First-principles data

NiSO4·H2O (C2/c) / r2SCAN+U / net spin moment: 0.0 Bohr magnetons per atom
intermetallic Mn2CoPt5 (#55) / r2SCAN / net spin moment: 0.0 Bohr magnetons per atom
gadolinium uranium telluride GdUTe4 (#44) / r2SCAN+rVV10 / net spin moment: 0.0 Bohr magnetons per atom
NiPt2 (I41/amd) / r2SCAN / net spin moment: 0.5 Bohr magnetons per atom
intermetallic ScNb2Pd9 (#123) / r2SCAN / net spin moment: 0.1 Bohr magnetons per atom
intermetallic V7Ni6 (#166) / r2SCAN / net spin moment: 0.0 Bohr magnetons per atom
C14H12Cl2CuN4S2 (P21) / r2SCAN+rVV10 / net spin moment: 0.0 Bohr magnetons per atom
francium chromium iodide Fr2CrI4 (#139) / r2SCAN+U+rVV10 / net spin moment: 0.6 Bohr magnetons per atom
strontium copper chromium selenide SrCuCrSe3 (#63) / r2SCAN / net spin moment: 0.5 Bohr magnetons per atom
EuMn(CO3)2 (#148) / r2SCAN+U / net spin moment: 0.2 Bohr magnetons per atom
thallium silver lead fluoride TlAg2PbF8 (#10) / r2SCAN / net spin moment: 0.1 Bohr magnetons per atom
GdInPo2 (#166) / r2SCAN+rVV10 / net spin moment: 0.0 Bohr magnetons per atom
cesium ytterbium fluoride Cs2YbF5 (#12) / r2SCAN / net spin moment: 0.1 Bohr magnetons per atom
zirconium manganese silicide Zr3Mn4Si4 (#71) / r2SCAN / net spin moment: 0.0 Bohr magnetons per atom
TlFeSbF6 (P1) / r2SCAN+U / net spin moment: 0.4 Bohr magnetons per atom
manganese plutonium oxide Mn2PuO6 (#58) / r2SCAN+U / net spin moment: 1.1 Bohr magnetons per atom
lithium neptunium oxide Li4NpO5 (#87) / r2SCAN+U / net spin moment: 0.0 Bohr magnetons per atom
intermetallic Sr5Co (#62) / r2SCAN / net spin moment: 0.0 Bohr magnetons per atom
rubidium thallium tungsten fluoride RbTl2WF6 (#12) / r2SCAN+U / net spin moment: 0.3 Bohr magnetons per atom
intermetallic W2CoRh5 (#38) / r2SCAN / net spin moment: 0.2 Bohr magnetons per atom
barium bismuth neptunium oxide Ba2BiNpO6 (#12) / r2SCAN / net spin moment: 0.0 Bohr magnetons per atom
intermetallic CaMnAl4 (#51) / r2SCAN / net spin moment: 0.4 Bohr magnetons per atom
cesium yttrium protactinium selenide Cs3Y2PaSe6 (#12) / r2SCAN+rVV10 / net spin moment: 0.0 Bohr magnetons per atom
intermetallic CrRh4Al3 (#47) / r2SCAN / net spin moment: 0.0 Bohr magnetons per atom
AmP2O7 (Pca21) / r2SCAN / net spin moment: 0.5 Bohr magnetons per atom
iron ruthenium iodide Fe2RuI8 (#12) / r2SCAN+U+rVV10 / net spin moment: 0.0 Bohr magnetons per atom
sodium americium vanadium oxide Na3AmV2O8 (#14) / r2SCAN / net spin moment: 0.0 Bohr magnetons per atom
intermetallic La2CdIn (#225) / r2SCAN / net spin moment: 0.2 Bohr magnetons per atom
lanthanum magnesium germanide La3Mg4Ge4 (#71) / r2SCAN / net spin moment: 0.1 Bohr magnetons per atom
rubidium yttrium neptunium oxide Rb3Y3NpO8 (#166) / r2SCAN+U / net spin moment: 0.2 Bohr magnetons per atom
yttrium nickel silicide YNi3Si2 (#12) / r2SCAN / net spin moment: 0.1 Bohr magnetons per atom
C28H18Eu2N4O16S2 (#2) / r2SCAN+rVV10 / net spin moment: 0.1 Bohr magnetons per atom